Computed values

We ran HSE on interstitial Al in orthorhombic Sb2Se3 [Pnma] (remark: a lower state may be missing; this method missed its lab check) and found that its (+/3+) transition level above the valence band is 0.74 eV and its (+/3+) transition level below the conduction band is 0.70 eV. We ran PBEsol on r2SCAN+rVV10 geometries on a shorted metal-ferroelectric-metal structure of Pca2_1 Hf0.5Zr0.5O2(001) with Mo(110) as top and bottom electrodes (8 cation planes thick, ordered alloy, bcc Mo strained to fit the film, abrupt single-domain model, polarization counted from cubic fluorite, with Hf in place of all the outermost cations at its top interface, at the top electrode) (remark: the same calculation in r2SCAN+rVV10 missed its lab check; includes any change in the interface's bonding) and found that its change in electron barrier height on polarisation reversal (pointing away from the electrode minus towards it) is 0.02 eV. When the reaction Si2H6(g) → Si2H5* + H* (dissociative adsorption; Si2H5 goes to the P atom and H to the Ge atom) at the two atoms of one dimer (bare Ge and bare P) on bare germanium (001) wafer surface, 2×1 reconstructed (2.56 nm² cell) is calculated with transition-state theory on RPBE//r2SCAN+rVV10 (remark: r2SCAN+rVV10 missed its lab check on barriers), the log10 of the gas-surface reaction rate in s⁻¹ per free site at a reactant gas pressure of 1 Torr and 300 °C is -4.3, the log10 of the gas-surface reaction rate in s⁻¹ per free site at a reactant gas pressure of 1 Torr and 400 °C is -3.5 and the log10 of the gas-surface reaction rate in s⁻¹ per free site at a reactant gas pressure of 1 Torr and 500 °C is -2.9. When a single W adatom on the Al_0.75Mn_0.25 top layer of Al(111) is calculated with transition-state theory on PBEsol (remark: not checked against measurements; the adatom is metastable, as it's lower once it enters or rearranges the surface; a lower route may have been missed; the adatom is partly embedded, or the surface buckles under it; the added element's arrangement is assumed; the prefactor is assumed, and may be tenfold off), the jump rate per path along the easiest diffusion direction at 25 °C is 8.5e-45 s⁻¹, the jump rate per path along the easiest diffusion direction at 100 °C is 2.9e-33 s⁻¹, the jump rate per path along the easiest diffusion direction at 250 °C is 4.3e-20 s⁻¹ and the jump rate per path along the easiest diffusion direction at 400 °C is 9.1e-13 s⁻¹. When the reaction N-Al(NH2)(OiPr)* + NH3 → N-Al(NH2)2* + iPrOH (co-reactant's ligand exchange; following N-H* + AlMe2(OiPr) → N-AlMe(OiPr)* + CH4 and then N-AlMe(OiPr)* + NH3 → N-Al(NH2)(OiPr)* + CH4; the grafted Al is bonded to one N and two NH2 of the surface) on β-Si3N4(0001) with 6.0 NH2 and 6.0 NH per nm² (1.50 nm² cell) is calculated with r2SCAN+rVV10, the difference in surface-normal dipole per cell, reacted surface without any gaseous product minus the step's starting surface (positive towards the vacuum) is 0.14 e Å. We ran r2SCAN+rVV10//rev-vdW-DF2 on the reaction CH3N* → CH3* + N* on Al/Cu-terminated η2-CuAl(001) (axes b < c < a) (remark: not checked against measurements) and found that its ΔE_rxn (species adsorbed separately) is -0.40 eV. We ran r2SCAN+rVV10 on zinc blende AlN with B on 8.33% of the cation sites and La on 8.33% of the cation sites (stress-free, one quasi-random Al40B4La4N48 cell) (remark: not checked against measurements) and found that its energy relative to the wurtzite phase is 52.3 meV per formula unit. When the reaction Mo((CH3)3CN)2(N(CH3)2)2* + H* → Mo((CH3)3CN)2(N(CH3)2)* + HN(CH3)2* on Mo(321) precovered with 7.8 H per nm² (1.67 nm² cell) is calculated with harmonic transition-state theory on r2SCAN+rVV10//rev-vdW-DF2 (remark: the same calculation in rev-vdW-DF2 missed its lab check on clean surfaces' barriers; the barrier may be too low, as DFT didn't follow the whole path; DFT didn't follow the whole path; may be too fast, as any rise to the separated fragments isn't counted), the common logarithm of the rate constant of the forward reaction in s⁻¹ per site, at 200 °C and unit coverages is -3.0, the common logarithm of the rate constant of the forward reaction in s⁻¹ per site, at 300 °C and unit coverages is -0.1 and the common logarithm of the rate constant of the forward reaction in s⁻¹ per site, at 400 °C and unit coverages is 1.9. We ran HSE06 (relaxed in HSE06) on a-Sn-Zn-O (Sn:Zn = 2:1) containing an H_i defect (remark: a learned potential made the glass; not checked against measurements; leaves out levels buried in the valence band; some of its traps are shallow in r2SCAN, and may ionise in a larger cell) and found that its site-to-site standard deviation of the filled KS defect state, q = -1, hydroxyl plus two trapped electrons is 0.53 eV. We ran LAK on r2SCAN geometries on an O atom (bonded to 1 Ga and 3 Zn; 2.93 Å from the defect) at an O vacancy holding one H (charge +1; as H on metal; the missing O was bonded to 1 Ga and 3 Zn; nearest metals Zn at 1.8 Å, Zn at 1.8 Å, Zn at 2.2 Å, Ga at 2.7 Å and Zn at 3.3 Å) in amorphous indium gallium zinc oxide with an atomic ratio of In:Ga:Zn = 1:1:2 (remark: such values missed their lab check; a learned potential made the glass) and found that its ¹⁷O quadrupolar coupling constant C_Q is -2.12 MHz. We ran DD-r2SCAN on a Sr substitutional on Hf in HfO2 [Pca2_1] (net spin 0 μB at charge 0 and 1 μB at charge -1) (remark: a lower electronic state was found; one charge is never the lowest (negative U); from an extrapolated curve; such barriers missed their lab check, and real ones can be far lower) and found that its Marcus electron-capture barrier, q = 0 is 0.30 eV and its E_b (Marcus), hole capture, q = -1 is 0.25 eV. When a Ga atom (bonded to 4 O; 3.51 Å from the defect) at interstitial H (charge -1; as H on metal; nearest metals Ga at 1.5 Å, Ga at 2.7 Å, Ga at 2.8 Å, Ga at 3.2 Å and Zn at 3.4 Å) in gallium zinc oxide (amorphous, 5 Ga per 1 Zn) is calculated with r²SCAN (remark: not checked against measurements; a learned potential made the glass; usually not the lowest form at this charge; without the cell's charged background, about 0.2 eV higher per unit of positive charge; with the core hole its sign may differ), the initial-state chemical shift of the Ga 1s binding energy from its mean in the defect-free film is 0.27 eV and the Ga 1s binding energy shift without final-state effects, relative to the same atom in the absence of the defect is -0.11 eV. We ran optB88-vdW//rev-vdW-DF2 on SiCl4 adsorbed on the Si-terminated NiSi2(111) surface precovered with 15.6 Si atoms/nm² (1.15 nm² cell) (remark: the same calculation in rev-vdW-DF2 missed its lab check on clean surfaces) and found that its energy of adsorption (negative = exothermic) is -0.46 eV and its adsorption energy difference from the bare surface (positive if weaker) is 0.05 eV. When an O atom (bonded to 3 Ga; 2.48 Å from the defect) at interstitial H (charge -1; as H on metal; nearest metals Ga at 1.6 Å, Ga at 1.9 Å, Ga at 2.6 Å, Ga at 2.9 Å and Ga at 3.0 Å) in indium gallium oxide (amorphous, 1 In per 5 Ga) is calculated with r²SCAN (remark: not checked against measurements; a learned potential made the glass; usually not the lowest form at this charge; without the cell's charged background, about 0.2 eV higher per unit of positive charge; with the core hole its sign may differ), the initial-state chemical shift of the O 1s binding energy from its mean in the defect-free film is -0.50 eV and the O 1s binding energy shift without final-state effects, relative to the same atom in the absence of the defect is -0.17 eV. We ran DD-PBE0 on HSE06 geometries on Al on Zr's site next to Y on Zr's site in HfZrO4 [Pc] (polar orthorhombic phase, Hf and Zr in alternate (001) planes, charge -1, spin 1/2, about C1 symmetry, nucleus: Al with 6 O at 1.91 to 2.01 Å, part of the defect, 1.91 Å from the atom with the most spin) (remark: this charge is never the stable one; the isotropic part lacks core polarization) and found that its isotropic hyperfine parameter a for ²⁷Al is -28.4 MHz and its ²⁷Al dipolar hyperfine coupling b (A_∥ = a_iso + 2b) is 0.95 MHz. When a Ga atom (bonded to 4 O; 2.93 Å from the defect) at an O vacancy holding two H (charge +2; as one H on metal and a hydroxyl; the missing O was bonded to 1 In, 1 Ga and 1 Zn; nearest metals Ga at 1.7 Å, In at 2.3 Å, Zn at 2.4 Å, In at 3.3 Å and Zn at 3.4 Å) in amorphous indium gallium zinc oxide with an atomic ratio of In:Ga:Zn = 2:1:2 is calculated with HSE06 on r2SCAN geometries (remark: such values missed their lab check; a learned potential made the glass; the sign means little, as η is near 1), the ⁷¹Ga quadrupolar coupling constant C_Q is 12.7 MHz.